DFT results

Zr₄InO₂S (P6̄m2)
functional: DFT-PBEsol
remark: doubtful
phonon-induced electrical resistivity parallel to the basal plane at room temperature: 176.0 micro-ohm cm
300 K lattice-scattering resistivity along c: 185.4 micro-ohm cm
λ: 1.015
mean free path of electrons at room temperature: 1.368 nm

TaRu3 (I4/mmm), on the lattice of WRu3
functional: DFT (r2SCAN)
phonon-induced electrical resistivity parallel to the basal plane at room temperature: 15.74 micro-ohm cm
300 K lattice-scattering resistivity along c: 14.60 micro-ohm cm
λ: 0.694
mean free path of electrons at room temperature: 4.350 nm

Ta₃Mo₂ (I4/mmm)
functional: DFT (r2SCAN)
phonon-induced electrical resistivity parallel to the basal plane at room temperature: 8.953 micro-ohm cm
300 K lattice-scattering resistivity along c: 13.05 micro-ohm cm
λ: 0.560
mean free path of electrons at room temperature: 8.096 nm

ZrCuSn (P6₃mc)
functional: DFT (r2SCAN)
phonon-induced electrical resistivity parallel to the basal plane at room temperature: 102.5 micro-ohm cm
300 K lattice-scattering resistivity along c: 20.88 micro-ohm cm
λ: 0.324
mean free path of electrons at room temperature: 6.310 nm